Computed values

crystal & symmetry & system & functional & remark & result \\
\hline
zircon-type HfSiO$_{4}$ & - & phosphorus-lanthanum pair (P$_\text{Si}$–La$_\text{Hf}$), charge -1, spin 1/2, about C1 symmetry, nucleus: Hf with 8 O at 2.11 to 2.27 Å, 3.68 Å from the atom with the most spin & r²SCAN on HSE06 geometries & this charge is never the stable one & net unpaired spin inside the atomic Voronoi polyhedron 0.009 electrons \\
rock salt Zn0.67Mg0.33O with S on 4.17% of the anion sites & - & stress-free, one quasi-random Zn32Mg16O46S2 cell & HSE06 on r²SCAN+rVV10 geometries & this method missed its lab check & calculated energy gap (counting any defect levels) 3.27 eV \\
amorphous InZnO_x (In/Zn = 1/3) & - & Zn atom (bonded to 4 O; 3.83 Å from the defect) at interstitial H (charge +1; as a hydroxyl; nearest metals Zn at 2.4 Å, Zn at 2.4 Å, Zn at 2.6 Å, Zn at 2.6 Å and In at 2.6 Å) & r²SCAN & such values missed their lab check; a learned potential made the glass & ⁶⁷Zn quadrupolar coupling constant C_Q 15.9 MHz; EFG asymmetry parameter η 0.74 \\
the reaction Mo(C6H6)2* → Mo(C6H6)* + C6H6* on Mo(110) precovered with 9.1 CO per nm² & - & 1.75 nm² cell & RPBE//rev-vdW-DF2 & the program warned about an electronic state; the barrier may be too high, as the path starts above the reactants' lowest state; the path may rise further; only an estimate, as no saddle converged; the reactant is unbound in this method, so this means little & activation barrier relative to the adsorbed reactant 1.15 eV \\
cubic RuSi & Pm$\bar{3}$m, No. 221 & vacancy-assisted iron migration, on Ru's site, paired with a vacancy of Ru & RPBE on r²SCAN geometries & the same calculation in r2SCAN missed its lab check; an upper bound & activation energy of diffusion at a fixed vacancy concentration 3.46 eV \\
gas-phase dissociative ionization e⁻ + Fe(dmbd)(CO)3 → Fe(CO)3⁺ + dmbd + 2 e⁻ & - & dmbd: 2,3-dimethylbutadiene & ωB97M-V//ωB97X-D3(BJ) & not checked against measurements; far from the other functionals & thermochemical reaction threshold ΔE(0 K) 9.06 eV \\
amorphous In-Zn oxide (In:Zn = 1:2) & - & Zn atom (bonded to 5 O at 1.98 to 2.14 Å), defect-free, quenched sample 6 & HSE06 on r²SCAN geometries & such values missed their lab check; a learned potential made the glass & ⁶⁷Zn quadrupolar coupling constant C_Q 11.2 MHz \\
hydroxylated (001) face of anatase-phase TiO$_{2}$ bearing 4.7 terminal OH groups per square nanometer & - & Cl atom (bonded to Mo; accepting an H bond from O; one of 4 alike) of intact adsorbed MoOCl4, coverage 0.78 per nm² & PBEsol ΔSCF on r²SCAN+rVV10 geometries & its lab check passed, but had no case like this; the real surface's full reconstruction is left out & Cl 2p3/2 core ionization energy (relative to the vacuum level of the surface with no adsorbate, calibrated using one experimental peak) 204.40 eV \\